First-principles data

r2SCAN+rVV10 predicts that HBr adsorbed on hydroxylated bixbyite Y2O3(111), with 3.1 bridging OH per nm² (coverage 0.52 per nm², intact) (remark: at best metastable, as a reacted form is lower in r2SCAN+rVV10) has a deformation energy of the surface of 0.01 eV, a deformation energy of the adsorbate of 0.00 eV, an interaction energy of the deformed adsorbate and surface of -0.43 eV, a nonlocal dispersion term of the adsorption energy of -0.17 eV, a zero-point energy change on adsorption of 0.03 eV and a highest harmonic wavenumber of the adsorbate of 2557 cm-1. r2SCAN+rVV10 gives Ta(NMe2)5 adsorbed on Si(110), with one H on each top Si atom (associative (non-dissociative) adsorption at 0.80 nm⁻²) a deformation energy of the surface of 0.01 eV, a deformation energy of the adsorbate of 0.06 eV, an interaction energy of the deformed adsorbate and surface of -0.68 eV and a nonlocal dispersion term of the adsorption energy of -0.55 eV. r2SCAN+rVV10 predicts that TiCl4/fluorinated β-Ga2O3(010) (F_t 2.9 nm⁻², F_br 8.7 nm⁻²) (associative (non-dissociative) adsorption at 0.73 nm⁻²) (remark: the surface is metastable, as it has a lower form) has a deformation energy of the surface of 0.61 eV, a deformation energy of the adsorbate of 0.70 eV, an interaction energy of the deformed adsorbate and surface of -2.81 eV, a nonlocal dispersion term of the adsorption energy of -0.45 eV, a zero-point energy change on adsorption of 0.03 eV and a highest harmonic wavenumber of the adsorbate of 500 cm-1. r2SCAN+rVV10 predicts that SiH3(NMe2) adsorbed on fluorinated monoclinic HfO2(001), with 7.6 bridging F per nm² (coverage 0.95 per nm², intact) (remark: one of several forms of this termination; the surface is metastable, as it has a lower form; at best metastable, as a reacted form is lower in r2SCAN+rVV10) has a deformation energy of the surface of 0.34 eV, a deformation energy of the adsorbate of 0.39 eV, an interaction energy of the deformed adsorbate and surface of -2.06 eV and a nonlocal dispersion term of the adsorption energy of -0.45 eV. r2SCAN+rVV10 predicts that CdMe2 adsorbed on hydroxylated α-Al2O3(0001), with 15.3 bridging OH per nm² (associative (non-dissociative) adsorption at 0.73 nm⁻²) has a deformation energy of the surface of 0.14 eV, a deformation energy of the adsorbate of 0.28 eV, an interaction energy of the deformed adsorbate and surface of -1.21 eV and a nonlocal dispersion term of the adsorption energy of -0.33 eV. r2SCAN+rVV10 gives atomic H adsorbed on α-quartz SiO2(10-10) with 7.6 vicinal silanols per nm² (coverage of 0.76 × 10¹⁴ cm⁻²) a deformation energy of the surface of 0.00 eV, an interaction energy of the deformed adsorbate and surface of -0.09 eV, a nonlocal dispersion term of the adsorption energy of -0.04 eV, a zero-point energy change on adsorption of 0.04 eV and a highest harmonic wavenumber of the adsorbate of 213 cm-1. r2SCAN+rVV10 gives CF3COOH on a free-standing MoS2 monolayer (associative (non-dissociative) adsorption at 0.72 nm⁻²) a deformation energy of the surface of 0.00 eV, a deformation energy of the adsorbate of 0.01 eV, an interaction energy of the deformed adsorbate and surface of -0.37 eV and a nonlocal dispersion term of the adsorption energy of -0.25 eV. r2SCAN+rVV10 gives benzotriazole adsorbed on Si0.5Ge0.5(100)-(2×1), with one H on each dimer atom (associative (non-dissociative) adsorption at 0.82 nm⁻²) (remark: one random arrangement of the alloy) a deformation energy of the surface of 0.01 eV, a deformation energy of the adsorbate of 0.00 eV, an interaction energy of the deformed adsorbate and surface of -0.42 eV and a nonlocal dispersion term of the adsorption energy of -0.30 eV. r2SCAN+rVV10 gives Si(OEt)4 adsorbed on bare monoclinic ZrO2(-111) (associative (non-dissociative) adsorption at 0.75 nm⁻²) a deformation energy of the surface of 0.54 eV, a deformation energy of the adsorbate of 2.73 eV, an interaction energy of the deformed adsorbate and surface of -6.45 eV and a nonlocal dispersion term of the adsorption energy of -0.90 eV. r2SCAN+rVV10 gives pyridine adsorbed on Ge(100)-(2×1), with one OH and one H on each dimer, and every OH on the same side of the row (associative (non-dissociative) adsorption at 0.78 nm⁻²) a deformation energy of the surface of 0.11 eV, a deformation energy of the adsorbate of 0.01 eV, an interaction energy of the deformed adsorbate and surface of -0.81 eV and a nonlocal dispersion term of the adsorption energy of -0.23 eV. r2SCAN+rVV10 gives tricarbonyl(1,3-cyclohexadiene)ruthenium adsorbed on W(110), with half a layer of O in threefold hollows (2×1) (coverage 0.88 per nm², intact) (remark: a bond of the surface opens) a deformation energy of the surface of 1.13 eV, a deformation energy of the adsorbate of 3.22 eV, an interaction energy of the deformed adsorbate and surface of -6.99 eV and a nonlocal dispersion term of the adsorption energy of -1.15 eV. r2SCAN+rVV10 gives TiCl4 adsorbed on the clean Au(111) surface (associative (non-dissociative) adsorption at 0.86 nm⁻²) (remark: the real surface's reconstruction is left out) a deformation energy of the surface of 0.00 eV, a deformation energy of the adsorbate of 0.00 eV, an interaction energy of the deformed adsorbate and surface of -0.68 eV, a nonlocal dispersion term of the adsorption energy of -0.47 eV, a zero-point energy change on adsorption of 0.00 eV and a highest harmonic wavenumber of the adsorbate of 500 cm-1. r2SCAN+rVV10 gives SiH3(NMe2) adsorbed on a free monolayer of WSe2 (associative (non-dissociative) adsorption at 0.66 nm⁻²) a deformation energy of the surface of 0.00 eV, a deformation energy of the adsorbate of 0.01 eV, an interaction energy of the deformed adsorbate and surface of -0.45 eV and a nonlocal dispersion term of the adsorption energy of -0.32 eV. r2SCAN+rVV10 gives Ti(OMe)4 adsorbed on bare Cu(111) (associative (non-dissociative) adsorption at 1.14 nm⁻²) a deformation energy of the surface of 0.11 eV, a deformation energy of the adsorbate of 0.33 eV, an interaction energy of the deformed adsorbate and surface of -1.66 eV and a nonlocal dispersion term of the adsorption energy of -0.74 eV. r2SCAN+rVV10 predicts that TiCl4 adsorbed on Mo(110)-(2×1)-O with 0.5 ML O in threefold hollows (associative (non-dissociative) adsorption at 0.89 nm⁻²) (remark: partly dissociated, with a bond stretched by over 18%; at best metastable, as a reacted form is lower in r2SCAN+rVV10) has a deformation energy of the surface of 0.62 eV, a deformation energy of the adsorbate of 2.11 eV, an interaction energy of the deformed adsorbate and surface of -4.83 eV, a nonlocal dispersion term of the adsorption energy of -0.69 eV, a zero-point energy change on adsorption of 0.01 eV and a highest harmonic wavenumber of the adsorbate of 464 cm-1. r2SCAN+rVV10 gives GaEt3 adsorbed on amorphous InGaZnO4 with 6.9 OH per nm² (associative (non-dissociative) adsorption at 0.86 nm⁻²) (remark: one small patch, and a learned potential made the glass; the surface is metastable, as it has a lower form) a deformation energy of the surface of 0.14 eV, a deformation energy of the adsorbate of 0.22 eV, an interaction energy of the deformed adsorbate and surface of -1.91 eV and a nonlocal dispersion term of the adsorption energy of -0.54 eV. r2SCAN+rVV10 gives Hf(NEt2)4 adsorbed on Ru(0001), with a full layer of H in fcc hollows (coverage 0.63 per nm², intact) (remark: at best metastable, as a reacted form is lower in r2SCAN+rVV10) a deformation energy of the surface of 0.01 eV, a deformation energy of the adsorbate of 0.23 eV, an interaction energy of the deformed adsorbate and surface of -1.54 eV and a nonlocal dispersion term of the adsorption energy of -1.19 eV. r2SCAN+rVV10 gives atomic H adsorbed on amorphous Si3N4 with 4.3 F and 4.3 NH per nm² (coverage of 0.86 × 10¹⁴ cm⁻²) (remark: one small patch, and a learned potential made the glass; the surface is metastable, as it has a lower form) a deformation energy of the surface of 2.14 eV, an interaction energy of the deformed adsorbate and surface of -2.90 eV, a nonlocal dispersion term of the adsorption energy of -0.04 eV, a zero-point energy change on adsorption of 0.34 eV and a highest harmonic wavenumber of the adsorbate of 3311 cm-1. r2SCAN+rVV10 predicts that TiCl4 adsorbed on bare Pt(111) (coverage 0.94 per nm², intact) (remark: the program warned about an electronic state) has a deformation energy of the surface of 0.23 eV, a deformation energy of the adsorbate of 2.87 eV, an interaction energy of the deformed adsorbate and surface of -5.00 eV, a nonlocal dispersion term of the adsorption energy of -0.76 eV, a zero-point energy change on adsorption of 0.01 eV and a highest harmonic wavenumber of the adsorbate of 439 cm-1. r2SCAN+rVV10 gives GaMe3 adsorbed on bare AlN(10-10) (coverage 1.08 per nm², intact) (remark: partly dissociated, with a bond stretched by over 18%; at best metastable, as a reacted form is lower in r2SCAN+rVV10) a deformation energy of the surface of 0.71 eV, a deformation energy of the adsorbate of 2.36 eV, an interaction energy of the deformed adsorbate and surface of -5.16 eV and a nonlocal dispersion term of the adsorption energy of -0.42 eV. r2SCAN+rVV10 predicts that SiMe3(NMe2) adsorbed on bare In0.5Ga0.5As(110) (associative (non-dissociative) adsorption at 0.69 nm⁻²) (remark: the alloy is an ordered stand-in) has a deformation energy of the surface of 0.19 eV, a deformation energy of the adsorbate of 0.19 eV, an interaction energy of the deformed adsorbate and surface of -1.53 eV and a nonlocal dispersion term of the adsorption energy of -0.46 eV. r2SCAN+rVV10 gives (CH3)3SiN(CH3)2 adsorbed on bare Pd(111) (associative (non-dissociative) adsorption at 0.95 nm⁻²) a deformation energy of the surface of 0.08 eV, a deformation energy of the adsorbate of 0.25 eV, an interaction energy of the deformed adsorbate and surface of -1.86 eV and a nonlocal dispersion term of the adsorption energy of -0.73 eV. r2SCAN+rVV10 gives the SiCl4 + bare wurtzite ZnO(10-10) system (associative (non-dissociative) adsorption at 0.75 nm⁻²) (remark: at best metastable, as a reacted form is lower in r2SCAN+rVV10) a deformation energy of the surface of 0.03 eV, a deformation energy of the adsorbate of 0.02 eV, an interaction energy of the deformed adsorbate and surface of -0.77 eV, a nonlocal dispersion term of the adsorption energy of -0.37 eV, a zero-point energy change on adsorption of 0.02 eV and a highest harmonic wavenumber of the adsorbate of 639 cm-1. r2SCAN+rVV10 predicts that Si2H6 adsorbed at the hydroxylated (001) surface of anatase TiO2, with a terminal OH density of 4.7 nm⁻² (associative (non-dissociative) adsorption at 0.78 nm⁻²) (remark: the real surface's reconstruction is left out; at best metastable, as a reacted form is lower in r2SCAN+rVV10) has a deformation energy of the surface of 0.00 eV, a deformation energy of the adsorbate of 0.05 eV, an interaction energy of the deformed adsorbate and surface of -0.46 eV and a nonlocal dispersion term of the adsorption energy of -0.26 eV.